Formula & Case & Method & Remark & Binding energy with respect to atomic H (positive = exothermic binding), q = +1 → +1 [eV] \\
\hline
oxygen vacancy with incorporated hydrogen near the interface of amorphous SiO2 on amorphous InGaZnO4, model 2 & 1.7 Å deep in a-SiO2, measured from interface 1 & DFT-r2SCAN & one site in one model; a nearby site is lower; a lower state of another sort isn't counted; includes a wider rearrangement of the stack; the passivant doesn't stay bonded at the defect; not checked against measurements & 3.38 \\